Simulation summary

The reaction O-H* + HfCl4 → O-HfCl3* + HCl on OH/H2O-terminated GaN(0001), with OH on 3/4 and H2O on 1/4 of the topmost Ga atoms (1.05 nm² slab cell, gas phase at 10 Pa) was studied in transition-state theory on rev-vdW-DF2//r2SCAN+rVV10 (remark: not checked against measurements; other bonds change too; the polar slab has an unscreened field; the slab has a lower form), where its Arrhenius activation energy for desorption of the gaseous product at 250 °C equals 0.26 eV and its log10 of the first-order rate constant for desorption of the gaseous product in s⁻¹ at 250 °C equals 11.9.

Within r2SCAN+rVV10, the reaction MoO2Cl2 → MoOCl2* + O* at a full inhibitor layer of 1-octanethiol (bound by OctSH → C8H17S* + ½ H2; 5.9 per nm²), less one molecule per cell, on clean Mo(110) surface (1.54 nm² supercell) (remark: the inhibitors move aside, over an unknown barrier; the reference layer relaxed to a lower form) is found to have a shorter of the two Mo-O distances involved in the reaction at the transition state of 2.04 Å, a longer of the two Mo-O distances involved in the reaction at the transition state of 2.56 Å and a reacting Mo-Mo distance at the TS of 2.58 Å.

The reaction Hf(MeCp)2Me2 → Hf(MeCp)2Me* + Me* (Hf(MeCp)2Me2 = dimethylbis(methylcyclopentadienyl)hafnium) on clean Cu(111) surface (1.48 nm² supercell) was studied in rev-vdW-DF2//r2SCAN+rVV10 (remark: r2SCAN+rVV10 missed its lab check on barriers), where its transition-state energy relative to the adsorbed state equals 0.82 eV and its ETS relative to the separated reactants equals -0.02 eV.

The reaction Mo(CO)6 → Mo(CO)5* + CO at a full inhibitor layer of octylphosphonic acid (bound by OctPO3H2 + NH2* → PC8H18O3* + NH3; 4.3 per nm²) on amorphous Si3N4 with surface densities of 4.3 NH2 and 4.3 NH per nm² (1.16 nm² slab cell, gas phase at 10 Pa) was studied in transition-state theory on HSE06-D3(BJ)//r2SCAN+rVV10 (remark: not checked against measurements; from a constrained structure, not a true saddle; its edge-sharing tetrahedra may be unusually reactive; one patch of a glass that a learned potential made; other bonds change too; the slab has a lower form; with estimated vibrations), where its log10 of the forward rate constant from the adsorbed state (s⁻¹) at 250 °C equals -72.7.

Within transition-state theory on r2SCAN+rVV10, the reaction Ru(cymene)(chd) → Ru(chd)* + cymene* (Ru(cymene)(chd) = (1,3-cyclohexadiene)(p-cymene)ruthenium) at a full inhibitor layer of butanethiol (bound by BuSH → C4H9S* + ½ H2; 5.6 per nm²) on TiN (100), bare (1.78 nm² slab cell, gas phase at 10 Pa) (remark: not checked against measurements; a structure isn't fully relaxed; a surface atom is drawn up, over an unknown barrier; from a constrained structure, not a true saddle; its electronic state is in doubt; the reference layer relaxed to a lower form; the top may be a constrained point on the way into the layer; with estimated vibrations) is found to have a log10 of the prefactor of the reaction from the adsorbed state in s⁻¹ at 250 °C of 12.6 and a log10 of the forward rate constant from the adsorbed state (s⁻¹) at 250 °C of -69.9.

TiBr4 adsorbed on a full inhibitor layer of aniline (bound by aniline → C6H6N* + ½ H2; 1.9 per nm²) on bare Ru(0001) (1.57 nm² cell, gas at 10 Pa) was studied in transition-state theory on r2SCAN+rVV10 (remark: not checked against measurements; with estimated vibrations), where its log10(θ) at adsorption-desorption equilibrium for the intact molecule, 400 °C, reactions ignored equals -2.3.

Within r2SCAN+rVV10, the reaction N-H* + MoOCl4 → N-MoOCl3* + HCl on (NH2 + H)/Si(100)-(2×1) (1 NH2 and 1 H per dimer, all NH2 on the same side of the row) (1.18 nm² supercell) (remark: not checked against measurements; the adsorbed by-product has given its proton to another atom) is found to have a reaction energy to the adsorbed products, relative to the separated reactants of -1.56 eV and a gaseous product desorption energy of 1.21 eV.

Within transition-state theory on r2SCAN+rVV10, the reaction Hf(NMe2)4 → C8H23HfN4* + H* (by C-H scission; Hf(NMe2)4 = tetrakis(dimethylamido)hafnium) at a full inhibitor layer of butanethiol (bound by BuSH → C4H9S* + H*; 5.1 per nm²), less one molecule per cell, on bare C54-phase TiSi2(001) (1.57 nm² slab cell, gas phase at 10 Pa) (remark: not checked against measurements; a product has no bond to the surface, and might desorb; an unconfirmed saddle; assumes that the H is carried off; the slab has a lower form; with estimated vibrations) is found to have a log10 of the net turnover frequency in s⁻¹ at 150 °C, neglecting competing reactions of -23.9, a log10 of the net turnover frequency in s⁻¹ at 250 °C, neglecting competing reactions of -20.7 and a log10 of the net turnover frequency in s⁻¹ at 350 °C, neglecting competing reactions of -18.5.

The reaction MoOF3* + H2 → MoHF3(OH)* on disordered RuO2 layer on Ru(0001), with 3.8 OH per nm² (a model of ruthenium's native oxide), carrying the product of O-H* + MoOF4 → O-MoOF3* + HF (1.57 nm² slab cell, gas phase at 10 Pa) was studied in transition-state theory on r2SCAN+rVV10 (remark: not checked against measurements; one patch of a glass that a learned potential made; with estimated vibrations), where its log10 of the prefactor of the reaction from the adsorbed state in s⁻¹ at 250 °C equals 10.0 and its log10 of the forward rate constant from the adsorbed state (s⁻¹) at 250 °C equals -8.2.

Within HSE06-D3(BJ)//r2SCAN+rVV10, the reaction Ru(tmm)(CO)3 → RuC7H6O3* (in which its C bonds to the surface's O; Ru(tmm)(CO)3 = tricarbonyl(trimethylenemethane)ruthenium) on bare noncrystalline Al2O3 (1.11 nm² supercell) (remark: r2SCAN+rVV10 missed its lab check on barriers; one patch of a glass that a learned potential made) is found to have an ETS relative to the separated reactants of -0.79 eV.

MoO2Cl2 adsorbed on a full inhibitor layer of butylphosphonic acid (bound by BuPO3H2 → PC4H10O3* + ½ H2; 5.4 per nm²) on bare Co(0001) (1.47 nm² cell) was studied in rev-vdW-DF2//r2SCAN+rVV10 (remark: not checked against measurements), where its energy of molecular adsorption, with negative values meaning bound equals -0.37 eV.

Tetrakis(ethylmethylamido)hafnium adsorbed on amorphous SiO2 with 4.1 × 10¹⁴ F atoms/cm² (1.45 nm² supercell) was studied in ωB97M-V//r2SCAN+rVV10 (remark: not checked against measurements; one patch of a glass that a learned potential made; the slab has a lower form), where its energy of molecular adsorption, with negative values meaning bound equals -1.41 eV.